{"formula": "atomic Br adsorbed on Si-terminated TaSi₂(10-12) precovered with 15.7 Si per nm²", "case": "1.53 nm² cell", "xc": "rev-vdW-DF2", "remark": "the surface itself rearranges; the layer rearranges into a lower form than its reference; the layer has a lower arrangement that the search missed; the layer is metastable", "minimum adsorbate–surface Br–Si distance [angstrom]": 2.27}